First-principles data

With HSE06, we obtain for rhombohedral SnCd3Se2Te2 (No. 160) a DOS within ~0.2 eV of EF of 0.112 states/eV per atom.

Calculations on tetragonal CuReO4 (No. 82) with DD-r²SCANH yield a calculated minimum direct energy gap of 3.630 eV.